| compound | space group | method | calculated VBM–CBM gap [eV] | measured |
|---|---|---|---|---|
| orthorhombic PtBaK | Cmcm | DFT-PBE | 0.0 | - |
| tetragonal ZrSiO4 | I4_1/amd | DD-r2SCANH with spin-orbit coupling | 7.7 | band gap 6.5 eV (body-centred tetragonal, approximate experimental value) |
| rhombohedral AuLaO2 | R-3m | hybrid DFT (HSE06) | 3.7 | - |
| tetragonal PtCs2H4 | P4_2/mnm | hybrid DFT (HSE06) | 4.5 | - |
| witherite (BaCO3) | Pnma | hybrid DFT (HSE06) | 6.3 | - |
| rhombohedral Hf4CP | R3m | DFT (r2SCAN) | 0.0 | - |
| tetragonal SnNa4S4 | P-42_1c | hybrid DFT (HSE06) | 3.2 | SnNa4S4 (tetragonal, second modification): band gap 3.25 eV |
| hexagonal ScCuSe2 | P6_3mc | hybrid DFT (HSE06) | 1.5 | - |